Relaxed structures from a DFT study of In on Cd's site at the Cd core of the 30° Shockley partial in CdTe (F-43m)

They can include metastable forms and reference structures, such as a clean host or a free molecule. Learned potentials proposed many of the starting structures, and made any amorphous part.

The defect in the dipole's cell (Cd287InTe288, charge -1), relaxed in r2SCAN:
576
Lattice="24.8616 -22.7179 1.0841 23.4425 22.7179 -1.3517 0 0 18.5481" pbc="T T T"
Cd 33.183 11.886 -0.675
Cd 30.516 8.102 -0.576
Te 30.515 10.919 -0.558
Cd 17.086 11.75 -0.551
Te 19.812 7.052 -0.489
Te 27.879 7.096 -0.457
Cd 22.484 8 -0.451
Te 22.478 10.844 -0.488
Cd 25.151 11.805 -0.492
Te 17.126 14.611 -0.548
Te 25.174 14.643 -0.465
Cd 19.815 15.552 -0.473
Cd 27.848 15.622 -0.508
Te 19.884 18.403 -0.391
Te 27.897 18.454 -0.422
Cd 22.576 19.372 -0.374
Te 30.882 -0.515 -0.126
Cd 17.45 0.372 -0.052
Cd 25.519 0.463 -0.135
Cd 33.511 0.466 -0.109
Te 20.354 -4.252 0.128
Te 28.421 -4.266 0.071
Cd 31.104 -3.363 0.113
Cd 23.013 -3.314 0.062
Te 36.626 -4.224 0.215
Te 17.764 -8.036 0.344
Cd 36.605 -7.107 0.331
Cd 15.046 -3.246 0.344
Cd 12.42 -7.068 0.612
Cd 39.335 -3.398 0.609
Te 9.739 -8.021 0.728
Te 12.4 -4.274 0.689
Cd 7.136 -3.275 0.847
Te 39.6 -0.515 0.899
Te 47.591 -0.5 0.851
Cd 44.944 0.466 0.911
Te 7.233 -0.443 0.961
Cd 4.598 0.506 1.084
Te 4.871 3.337 1.324
Cd 7.594 4.256 1.335
Cd 39.954 4.375 1.315
Te 7.654 7.108 1.441
Te 39.924 7.178 1.402
Cd 37.241 0.745 1.554
Te 13.118 3.176 1.616
Te 37.248 3.505 1.621
Cd 10.373 7.976 1.554
Cd 34.569 8.155 1.617
Te 34.532 10.96 1.639
Cd 13.072 11.776 1.645
Te 15.763 7.028 1.737
Cd 15.776 4.163 1.784
Te 31.884 7.2 1.778
Cd 18.44 7.97 1.822
Te 18.445 10.827 1.775
Te 26.502 10.871 1.828
Cd 21.123 11.774 1.828
Cd 29.165 11.849 1.771
Te 21.157 14.621 1.846
Te 29.18 14.676 1.804
Te 21.263 3.297 1.937
In 31.946 4.325 1.875
Te 23.855 7.078 1.876
Cd 26.516 8.039 1.861
Cd 23.838 15.583 1.858
Te 23.898 18.424 1.939
Cd 26.581 19.408 1.904
Cd 13.597 0.308 1.988
Te 29.282 3.279 1.966
Cd 23.923 4.24 1.97
Te 26.874 -0.49 2.196
Te 34.885 -0.514 2.228
Cd 29.535 0.424 2.189
Cd 21.51 0.47 2.177
Te 18.874 -0.488 2.261
Cd 24.399 -18.444 2.438
Te 24.377 -4.259 2.385
Te 32.497 -4.272 2.447
Cd 27.046 -3.329 2.378
Te 21.714 -19.422 2.51
Te 24.47 -15.607 2.526
Cd 27.158 -14.657 2.5
Te 27.175 -11.815 2.524
Cd 29.864 -10.887 2.541
Te 21.78 -8.03 2.543
Te 29.85 -8.038 2.497
Cd 24.452 -7.093 2.485
Cd 35.194 -3.389 2.499
Cd 19.009 -3.31 2.454
Cd 19.172 -14.618 2.619
Te 35.246 -11.874 2.624
Cd 21.82 -10.857 2.567
Cd 32.541 -7.135 2.554
Te 16.371 -4.284 2.629
Te 19.142 -11.801 2.664
Te 37.951 -8.069 2.662
Cd 16.424 -7.092 2.671
Cd 13.777 -10.839 2.845
Te 13.755 -8.032 2.913
Cd 40.646 -7.166 2.852
Te 40.705 -4.299 2.926
Cd 43.416 -3.373 3.014
Cd 11.124 -3.274 3.034
Cd 8.411 -7.067 3.056
Te 8.44 -4.25 3.146
Te 43.598 -0.522 3.219
Cd 40.986 0.508 3.225
Te 11.188 -0.471 3.326
Cd 8.578 0.539 3.26
Te 3.267 -0.47 3.395
Cd 0.619 0.483 3.446
Te 41.182 3.314 3.618
Te 8.948 3.347 3.661
Cd 38.589 8.121 3.735
Cd 11.719 4.175 3.864
Te 11.701 7.041 3.897
Te 35.897 7.214 3.931
Cd 35.883 4.417 3.96
Te 14.41 10.818 3.978
Cd 33.182 11.887 3.972
Te 17.211 3.277 4.146
Cd 14.399 7.945 4.051
Cd 30.518 8.095 4.143
Te 22.479 10.849 4.15
Te 30.516 10.913 4.087
Cd 17.092 11.756 4.09
Te 17.128 14.616 4.09
Cd 27.849 15.624 4.13
Te 33.304 3.296 4.226
Cd 19.877 4.218 4.246
Te 19.816 7.064 4.154
Te 27.879 7.091 4.18
Cd 22.488 8.006 4.193
Cd 25.152 11.808 4.151
Te 25.175 14.645 4.173
Cd 19.817 15.553 4.166
Te 19.885 18.404 4.247
Te 27.898 18.455 4.212
Te 25.296 3.292 4.299
Cd 27.938 4.264 4.307
Cd 22.577 19.372 4.265
Te 14.904 -0.504 4.499
Te 22.871 -0.484 4.505
Te 30.89 -0.515 4.525
Cd 25.52 0.462 4.507
Cd 17.525 0.468 4.583
Cd 33.523 0.466 4.566
Cd 28.408 -18.441 4.731
Te 28.418 -4.266 4.706
Cd 23.022 -3.315 4.7
Te 25.71 -19.401 4.752
Cd 20.425 -18.437 4.835
Te 28.488 -15.598 4.816
Cd 31.19 -14.673 4.848
Cd 23.149 -14.649 4.849
Cd 25.831 -10.874 4.842
Te 25.804 -8.035 4.807
Cd 28.484 -7.11 4.809
Te 20.367 -4.263 4.772
Cd 31.101 -3.362 4.753
Te 20.467 -15.608 4.929
Te 23.15 -11.815 4.883
Te 31.213 -11.821 4.862
Cd 33.916 -10.924 4.943
Te 33.917 -8.056 4.881
Cd 20.432 -7.087 4.866
Te 36.624 -4.226 4.854
Cd 15.028 -3.281 4.946
Cd 17.802 -10.859 4.993
Te 17.769 -8.044 4.984
Cd 36.603 -7.109 4.964
Te 15.12 -11.787 5.151
Cd 12.421 -7.079 5.25
Cd 39.333 -3.398 5.245
Te 12.395 -4.275 5.349
Te 9.737 -8.018 5.368
Cd 7.139 -3.28 5.476
Te 39.601 -0.516 5.536
Te 47.588 -0.5 5.49
Cd 44.941 0.466 5.549
Te 7.249 -0.447 5.585
Cd 4.612 0.507 5.719
Cd 12.493 0.304 5.825
Te 4.882 3.337 5.96
Cd 7.61 4.25 5.993
Cd 39.957 4.377 5.956
Te 39.927 7.181 6.04
Te 7.659 7.103 6.086
Cd 37.251 0.75 6.222
Te 13.033 3.166 6.183
Cd 10.382 7.956 6.237
Te 37.256 3.509 6.27
Cd 34.539 8.139 6.264
Te 34.532 10.947 6.277
Cd 13.067 11.781 6.283
Cd 15.744 4.068 6.442
Te 15.74 6.963 6.377
Te 31.9 7.119 6.424
Te 18.436 10.806 6.412
Cd 29.167 11.848 6.414
Te 29.176 14.673 6.443
Cd 31.931 4.299 6.537
Te 23.86 7.076 6.514
Cd 18.407 7.944 6.463
Cd 26.522 8.033 6.505
Te 26.504 10.867 6.466
Cd 21.113 11.762 6.467
Te 21.155 14.613 6.483
Cd 23.835 15.579 6.496
Cd 26.584 19.404 6.542
Te 21.27 3.295 6.579
Te 29.31 3.286 6.608
Cd 23.93 4.237 6.611
Te 23.9 18.421 6.576
Te 26.873 -0.494 6.836
Cd 21.519 0.466 6.811
Cd 29.523 0.455 6.826
Te 18.883 -0.483 6.893
Te 34.906 -0.528 6.892
Te 24.38 -4.257 7.026
Cd 27.051 -3.331 7.017
Te 21.712 -19.422 7.145
Cd 24.396 -18.444 7.075
Cd 27.155 -14.656 7.134
Te 29.849 -8.039 7.132
Cd 24.454 -7.092 7.124
Te 32.5 -4.273 7.083
Cd 18.991 -3.309 7.074
Te 24.468 -15.607 7.161
Te 27.173 -11.814 7.159
Cd 21.823 -10.855 7.207
Cd 29.862 -10.887 7.175
Te 21.781 -8.028 7.185
Cd 32.54 -7.133 7.186
Cd 35.202 -3.396 7.152
Cd 19.175 -14.617 7.258
Te 35.248 -11.887 7.273
Te 19.146 -11.8 7.304
Te 37.948 -8.066 7.299
Cd 16.421 -7.08 7.3
Te 16.356 -4.276 7.259
Cd 13.774 -10.844 7.482
Cd 40.644 -7.165 7.489
Te 13.756 -8.036 7.552
Te 40.704 -4.299 7.563
Cd 8.406 -7.069 7.698
Cd 43.414 -3.373 7.65
Cd 11.084 -3.214 7.666
Te 8.425 -4.255 7.786
Te 43.597 -0.522 7.858
Cd 8.644 0.432 7.9
Cd 40.984 0.505 7.862
Te 3.272 -0.472 8.026
Cd 0.623 0.483 8.08
Te 11.233 -0.484 8.155
Te 8.93 3.283 8.31
Te 41.188 3.312 8.256
Cd 38.591 8.122 8.372
Cd 11.702 4.031 8.523
Cd 35.86 4.42 8.6
Te 11.709 6.945 8.55
Te 35.902 7.216 8.568
Te 14.404 10.806 8.609
Cd 33.177 11.878 8.606
Cd 14.38 7.933 8.674
Cd 30.539 8.069 8.746
Te 30.517 10.893 8.72
Cd 17.086 11.749 8.723
Te 17.126 14.61 8.724
Te 17.199 3.224 8.791
Te 33.295 3.309 8.838
Te 19.812 7.052 8.785
Te 27.887 7.086 8.818
Cd 22.485 7.998 8.826
Te 22.478 10.842 8.786
Cd 25.151 11.803 8.786
Te 25.174 14.642 8.81
Cd 19.814 15.551 8.801
Cd 27.847 15.622 8.769
Te 25.303 3.294 8.938
Cd 19.849 4.201 8.874
Cd 27.953 4.254 8.921
Te 19.884 18.402 8.882
Te 27.896 18.453 8.853
Cd 22.576 19.372 8.9
Te 14.865 -0.559 8.964
Te 22.868 -0.483 9.147
Cd 25.518 0.465 9.143
Te 30.882 -0.515 9.154
Cd 17.449 0.371 9.222
Cd 33.499 0.501 9.177
Te 28.423 -4.267 9.344
Cd 23.014 -3.314 9.337
Te 25.711 -19.402 9.386
Cd 28.408 -18.442 9.363
Te 25.807 -8.035 9.444
Cd 28.488 -7.112 9.446
Te 20.355 -4.252 9.403
Cd 31.105 -3.359 9.387
Cd 20.43 -18.438 9.474
Te 28.484 -15.598 9.45
Cd 23.152 -14.65 9.487
Cd 31.182 -14.668 9.481
Te 23.153 -11.816 9.52
Te 31.21 -11.817 9.498
Cd 25.834 -10.874 9.48
Te 33.915 -8.046 9.517
Cd 20.428 -7.076 9.503
Te 36.633 -4.235 9.501
Te 20.471 -15.609 9.567
Cd 17.802 -10.852 9.628
Cd 33.91 -10.909 9.574
Te 17.765 -8.036 9.618
Cd 36.607 -7.116 9.609
Cd 15.045 -3.248 9.619
Te 15.121 -11.785 9.788
Cd 12.417 -7.073 9.887
Cd 39.338 -3.398 9.886
Te 9.738 -8.028 10.003
Te 12.399 -4.278 9.963
Cd 7.135 -3.275 10.121
Te 47.592 -0.5 10.125
Te 39.597 -0.516 10.173
Te 7.233 -0.444 10.235
Cd 44.945 0.466 10.185
Cd 4.598 0.506 10.357
Te 4.871 3.337 10.598
Cd 7.594 4.255 10.61
Cd 39.959 4.375 10.589
Te 7.653 7.107 10.715
Te 39.929 7.179 10.676
Cd 37.237 0.75 10.831
Cd 10.372 7.975 10.829
Te 13.117 3.175 10.89
Te 37.258 3.508 10.899
Cd 34.536 8.137 10.895
Te 34.532 10.946 10.914
Cd 13.073 11.771 10.92
Te 15.762 7.027 11.01
Te 18.444 10.826 11.048
Cd 29.171 11.84 11.044
Cd 15.775 4.162 11.058
Cd 31.94 4.296 11.14
Te 31.9 7.119 11.056
Cd 18.439 7.969 11.096
Cd 26.525 8.031 11.134
Te 26.504 10.866 11.102
Cd 21.122 11.773 11.101
Te 21.156 14.621 11.12
Te 29.18 14.668 11.078
Cd 23.836 15.583 11.131
Te 21.265 3.297 11.211
Te 29.313 3.291 11.241
Cd 23.928 4.237 11.244
Te 23.859 7.076 11.15
Te 23.897 18.424 11.213
Cd 26.579 19.409 11.178
Cd 13.596 0.306 11.262
Te 18.874 -0.488 11.535
Te 26.876 -0.493 11.469
Te 34.884 -0.516 11.5
Cd 21.51 0.47 11.451
Cd 29.525 0.463 11.455
Cd 24.401 -18.443 11.712
Te 24.38 -4.258 11.659
Te 32.497 -4.273 11.721
Cd 19.008 -3.311 11.728
Cd 27.05 -3.329 11.651
Te 21.718 -19.422 11.783
Te 24.471 -15.607 11.8
Cd 27.158 -14.657 11.774
Te 27.175 -11.815 11.798
Cd 21.822 -10.855 11.841
Cd 29.864 -10.888 11.815
Te 21.781 -8.028 11.817
Te 29.851 -8.039 11.771
Cd 24.454 -7.092 11.759
Cd 32.542 -7.135 11.828
Cd 35.193 -3.387 11.777
Cd 19.175 -14.617 11.893
Te 35.246 -11.876 11.898
Te 19.145 -11.8 11.938
Te 37.954 -8.075 11.939
Cd 16.421 -7.095 11.945
Te 16.371 -4.287 11.903
Cd 13.773 -10.847 12.119
Cd 40.648 -7.168 12.126
Te 13.754 -8.038 12.187
Te 40.709 -4.302 12.201
Cd 8.41 -7.07 12.33
Cd 43.419 -3.374 12.288
Cd 11.123 -3.276 12.309
Te 8.439 -4.253 12.42
Te 43.6 -0.523 12.493
Cd 8.578 0.539 12.534
Cd 40.987 0.506 12.495
Te 11.187 -0.473 12.6
Te 3.267 -0.468 12.669
Cd 0.618 0.484 12.72
Te 8.948 3.346 12.936
Te 41.189 3.312 12.89
Cd 38.592 8.121 13.008
Cd 11.719 4.175 13.138
Cd 35.862 4.419 13.224
Te 11.701 7.04 13.171
Te 35.903 7.216 13.202
Cd 33.178 11.882 13.239
Cd 14.399 7.943 13.326
Te 14.411 10.816 13.254
Te 17.21 3.276 13.42
Te 19.815 7.064 13.428
Cd 30.54 8.071 13.37
Te 22.479 10.848 13.423
Te 30.518 10.895 13.357
Cd 17.092 11.755 13.364
Cd 25.152 11.806 13.42
Te 17.129 14.615 13.365
Te 25.174 14.645 13.446
Cd 19.818 15.553 13.441
Cd 27.848 15.625 13.399
Te 33.294 3.312 13.459
Cd 19.877 4.218 13.517
Cd 27.952 4.256 13.545
Te 27.888 7.088 13.453
Cd 22.489 8.005 13.463
Te 19.886 18.403 13.522
Te 27.897 18.456 13.485
Cd 22.578 19.372 13.54
Te 25.302 3.296 13.574
Te 14.904 -0.506 13.772
Te 22.873 -0.483 13.779
Te 30.881 -0.512 13.787
Cd 25.522 0.467 13.775
Cd 33.498 0.505 13.801
Cd 17.525 0.468 13.857
Te 25.71 -19.401 14.027
Cd 28.408 -18.441 14.006
Te 20.368 -4.262 14.045
Te 28.42 -4.265 13.98
Cd 31.102 -3.355 14.023
Cd 23.023 -3.313 13.973
Cd 20.429 -18.437 14.108
Te 28.489 -15.598 14.09
Cd 31.19 -14.673 14.122
Cd 23.151 -14.648 14.123
Te 31.213 -11.821 14.137
Cd 25.832 -10.873 14.116
Te 25.805 -8.034 14.081
Cd 20.433 -7.085 14.14
Cd 28.486 -7.109 14.083
Te 36.629 -4.231 14.126
Te 20.47 -15.608 14.203
Te 23.152 -11.815 14.157
Cd 33.916 -10.925 14.217
Te 33.917 -8.056 14.155
Cd 36.604 -7.112 14.238
Cd 15.027 -3.282 14.22
Cd 17.804 -10.858 14.266
Te 17.77 -8.043 14.258
Te 15.122 -11.786 14.425
Cd 12.42 -7.082 14.523
Cd 39.337 -3.399 14.518
Te 9.737 -8.024 14.641
Te 12.395 -4.278 14.622
Cd 7.138 -3.28 14.749
Te 39.603 -0.518 14.808
Te 47.588 -0.5 14.764
Cd 44.941 0.466 14.822
Te 7.249 -0.447 14.859
Cd 4.611 0.507 14.993
Cd 12.494 0.303 15.099
Te 4.882 3.338 15.235
Cd 39.957 4.376 15.222
Cd 7.61 4.251 15.267
Te 39.929 7.18 15.313
Te 7.659 7.103 15.36
Cd 37.242 0.747 15.455
Te 13.034 3.166 15.457
Te 37.257 3.506 15.527
Cd 10.382 7.956 15.512
Cd 34.541 8.143 15.523
Te 34.533 10.95 15.548
Cd 13.067 11.781 15.558
Cd 15.744 4.068 15.716
Cd 31.929 4.306 15.742
Te 15.74 6.963 15.652
Te 31.901 7.126 15.689
Cd 18.407 7.944 15.736
Te 18.436 10.806 15.687
Te 26.504 10.869 15.737
Cd 21.114 11.762 15.74
Cd 29.166 11.852 15.672
Te 29.176 14.676 15.712
Te 23.859 7.078 15.786
Cd 26.521 8.035 15.763
Te 21.155 14.613 15.758
Cd 23.835 15.579 15.768
Cd 26.584 19.405 15.815
Te 21.269 3.296 15.852
Te 29.311 3.29 15.873
Cd 23.929 4.239 15.88
Te 23.9 18.422 15.851
Te 26.874 -0.492 16.107
Te 34.888 -0.517 16.121
Cd 21.519 0.467 16.084
Cd 29.523 0.459 16.087
Te 18.883 -0.482 16.167
Cd 24.396 -18.444 16.35
Te 24.381 -4.256 16.3
Cd 18.992 -3.309 16.347
Cd 27.051 -3.329 16.289
Te 21.713 -19.422 16.421
Te 24.468 -15.607 16.436
Cd 27.156 -14.656 16.409
Te 27.174 -11.814 16.434
Cd 29.862 -10.886 16.449
Te 29.849 -8.038 16.406
Cd 24.454 -7.091 16.398
Te 32.497 -4.271 16.355
Cd 35.195 -3.387 16.408
Cd 19.176 -14.617 16.531
Te 35.248 -11.887 16.547
Cd 21.823 -10.855 16.48
Te 21.782 -8.028 16.459
Cd 32.54 -7.132 16.459
Te 16.357 -4.275 16.533
Te 19.146 -11.8 16.578
Te 37.949 -8.066 16.574
Cd 16.422 -7.08 16.574
Cd 13.775 -10.842 16.754
Te 13.756 -8.035 16.825
Cd 40.646 -7.166 16.764
Te 40.705 -4.299 16.837
Cd 43.415 -3.372 16.925
Cd 11.085 -3.214 16.939
Cd 8.407 -7.068 16.969
Te 8.425 -4.254 17.059
Te 43.597 -0.521 17.132
Cd 40.984 0.508 17.133
Cd 8.644 0.432 17.173
Te 3.272 -0.471 17.3
Te 11.233 -0.483 17.429
Cd 0.623 0.483 17.355
Te 41.182 3.314 17.529
Te 8.93 3.284 17.584
Cd 38.592 8.123 17.643
Cd 11.703 4.032 17.797
Te 11.71 6.946 17.824
Te 35.9 7.215 17.835
Cd 35.877 4.419 17.855
Cd 14.38 7.934 17.948
Te 14.404 10.807 17.884
Te 17.199 3.225 18.065
Te 33.295 3.294 18.073
Cd 19.85 4.202 18.147
Te 14.866 -0.556 18.238
Te 25.298 3.294 18.213
Cd 27.938 4.268 18.158
Te 22.868 -0.482 18.42
Cd 28.408 -18.442 18.637
Te 25.711 -19.402 18.662
Cd 20.426 -18.438 18.748
Te 28.484 -15.598 18.725
Te 25.807 -8.035 18.718
Cd 28.487 -7.111 18.72
Te 20.469 -15.609 18.841
Cd 23.151 -14.65 18.761
Cd 31.182 -14.667 18.755
Te 23.153 -11.817 18.795
Te 31.21 -11.816 18.772
Cd 25.833 -10.874 18.754
Cd 33.91 -10.907 18.848
Te 33.915 -8.043 18.79
Cd 20.427 -7.077 18.777
Cd 17.801 -10.852 18.901
Te 15.12 -11.785 19.062
